Computed values

PET-OMat-S (machine-learned potential) predicts that cadmium mercury zinc telluride (CdHgZnTe3) (Imm2, orthorhombic) has a B_0 of 36 GPa.
rev-vdW-DF2 predicts that molybdenum tin sulfide (MoSn2S6) (C2/m, monoclinic) has a cell parameter a of 13.03 Å, a cell parameter along the b axis of 3.531 Å, a cell parameter along the c axis of 8.575 Å, a density ρ of 4.508 g/cm3, a nearest-neighbor distance averaged over all atoms of 2.485 Å and a β (conventional cell) of 101.0 deg.
SCAN predicts that an O substitutional on N (site 2 of 4) in alpha-Si3N4 (1 of 16 replaced) (remark: doubtful: it includes the strain energy of another functional's geometry) has a substitutional energy of 1.70 eV.
GGA-PBEsol predicts that the (110) facet of yttrium vanadium silicide (YVSi2) (Pmc2_1, orthorhombic) (9.2 Å thick layer) has a WF of 3.98 eV.